{"compound": "bare m-HfO2(001) surface", "system": "surface Hf atom (bonded to 4 O, and to O of the adsorbate; 0.9 Å below the adsorbate-free surface's top heavy atom) beside intact adsorbed H2O2, surface coverage 0.95 nm⁻²", "method": "PBEsol ΔSCF on r²SCAN+rVV10 geometries", "remark": "its lab check passed, but had no case like this; the surface is metastable, as it has a lower form; its calibration, in a metal, may not carry over; at best metastable, as a reacted form is lower; a bond of the surface opens; less sure for a transition metal in a compound", "Hf 4f7/2 binding energy (referenced to the vacuum level of the adsorbate-free surface, calibrated to one measured line) [eV]": 22.00}
{"compound": "bare Re(0001)", "system": "reaction SiH2Cl2 → SiH2Cl* + Cl* (dissociative adsorption), 1.05 nm² cell", "method": "r²SCAN+rVV10", "change in activation energy on including ZPE, with the adsorbed state as the initial state [eV]": -0.02, "zero-point energy correction to the transition-state energy relative to the separated reactants [eV]": -0.06, "zero-point energy correction to the adsorption energy before reaction [eV]": -0.04, "ΔE_ZPE of the product state, referenced to the separated reactants [eV]": -0.04}
{"compound": "layer of O adatoms on the (100) surface of Ir", "system": "slab area 1.19 × 10⁻¹⁴ cm² per cell", "method": "rev-vdW-DF2", "mean formation energy per adsorbate at 0.8 per nm², against O2(g) [eV]": -2.12, "mean formation energy per adsorbate at 2.5 per nm², against O2(g) [eV]": -2.15, "mean formation energy per adsorbate at 5.0 per nm², against O2(g) [eV]": -2.16, "mean formation energy per adsorbate at 7.6 per nm², against O2(g) [eV]": -2.07, "mean formation energy per adsorbate at 10.1 per nm², against O2(g) [eV]": -1.88, "mean formation energy per adsorbate at 13.4 per nm², against O2(g) [eV]": -1.74}
{"compound": "amorphous InGaZnO_x (In/Ga/Zn molar ratio 2/3/1)", "system": "O atom (bonded to 1 In and 2 Ga; 3.07 Å from the defect) at an O vacancy (charge +2; the missing O was bonded to 3 In; nearest metals In at 2.2 Å, In at 2.4 Å, In at 2.7 Å, Ga at 2.8 Å and Zn at 3.3 Å)", "method": "DFT-r2SCAN", "remark": "not checked against measurements; a learned potential made the glass; without the cell's charged background, about 0.2 eV higher per unit of positive charge; with the core hole its sign may differ", "initial-state O 1s core-level shift (CLS) from the mean O binding energy in the defect-free film [eV]": 0.21, "initial-state chemical shift of the O 1s XPS binding energy from the same atom's defect-free value [eV]": 0.34}
{"compound": "amorphous InGaZnO_x (In/Ga/Zn molar ratio 1/4/1)", "system": "O atom (bonded to 4 Ga at 1.86 to 2.27 Å), quenched, defect-free, sample ID 4", "method": "LAK on r²SCAN geometries", "remark": "such values missed their lab check; a learned potential made the glass", "¹⁷O quadrupolar coupling constant C_Q [MHz]": -3.31}
{"compound": "gaseous GaCl2(OiPr)", "system": "name: dichloro(isopropoxo)gallium", "method": "G0W0@ωB97X-D3(BJ)//ωB97X-D3(BJ)", "remark": "not checked against measurements", "vertical ionization energy from occupied level 2 (counted from the HOMO, degenerate levels as one) [eV]": 11.2, "vertical ionization energy from occupied level 3 (counted from the HOMO, degenerate levels as one) [eV]": 12.0, "vertical ionization energy from occupied level 4 (counted from the HOMO, degenerate levels as one) [eV]": 12.3, "vertical ionization energy from occupied level 5 (counted from the HOMO, degenerate levels as one) [eV]": 12.6, "vertical ionization energy from occupied level 6 (counted from the HOMO, degenerate levels as one) [eV]": 13.1, "vertical ionization energy from occupied level 7 (counted from the HOMO, degenerate levels as one) [eV]": 13.1}
{"compound": "the product complex of the gas-phase reaction WF6 + Si(OH)(OSiH3)3 → W(OH)F5 + SiF(OSiH3)3", "system": "singlet; second reactant: a molecular model of a lone silanol; surface modeled: silica", "method": "ωB97X-D3(BJ)", "S − ΣS(free reactants) at 298 K, 1 bar [J/(mol K)]": -184.1, "Hirshfeld charge of the first reactant fragment [e]": -0.14}
{"compound": "alpha-quartz SiO2", "space_group": "P3221", "system": "aluminum replacing silicon adjacent to the hydrogen interstitial (Al_Si–H_i), spin magnetic moments of 0 and 1 μB in charge states 0 and -1, respectively", "method": "HISS", "remark": "one charge is never the lowest (negative U)", "mass-weighted lattice relaxation ΔQ between the 0 and -1 charge states [amu^½ Å]": 3.95, "largest single-atom relaxation between charge states 0 and -1 [angstrom]": 1.48}
{"compound": "GaN(0001) with θ(Cl) = 3/4 ML, 1 ML being one per top Ga", "system": "one impact of a neutral 25 eV Ar atom, impinging along the normal, 0.1 Å off the middle of the widest gap between top atoms, lateral distances 0.89 Å to Ga sitting 0.1 Å below the top and 0.96 Å to N sitting 0.7 Å below the top, 0 K slab, when the force on the projectile peaks", "method": "DFT-r2SCAN", "remark": "not checked against measurements; one trajectory, not a mean", "potential energy change ΔE_pot from the resting slab and far-off projectile [eV]": 12.57}
{"compound": "NbAl3", "space_group": "I4/mmm", "system": "platinum replacing aluminum (PtAl), lowest-energy inequivalent site", "method": "DFT-r2SCAN", "remark": "not checked against measurements", "dissolution energy of Pt with elemental bulk Pt and Al as reference states [eV]": -0.55}
{"compound": "α-Al2O3", "space_group": "R-3c", "system": "Ga on Al's site next to Si on Al's site, charge 0, spin 1/2, about C3 symmetry, nucleus: O with 3 Al at 1.81 to 1.91 Å and 1 Ga at 1.96 Å, 1.96 Å from the atom with the most spin, mean of 3 alike", "method": "DFT-HSE06", "remark": "this charge is never the stable one", "a_iso(¹⁷O) [MHz]": -169, "¹⁷O anisotropic HFCC A_aniso (A∥ = A_iso + 2A_aniso) [MHz]": -17.4, "oxygen-17 quadrupole coupling constant (QCC) [MHz]": 1.78, "η_Q": 0.73, "net unpaired spin inside the atomic Voronoi polyhedron [electrons]": 0.112, "integrated s spin density inside the atomic PAW sphere [electrons]": 0.018}
{"compound": "the reaction CHCCHC* → 2 CHC* on Rh(100)", "method": "harmonic transition-state theory on rev-vdW-DF2", "remark": "this method missed its lab check on barriers", "200 °C forward rate constant, log10(k/s⁻¹)": 4.0, "300 °C forward rate constant, log10(k/s⁻¹)": 5.7, "400 °C forward rate constant, log10(k/s⁻¹)": 6.9, "log10 of the reverse rate constant in s⁻¹ at 300 °C, per site at unit coverages": 2.4}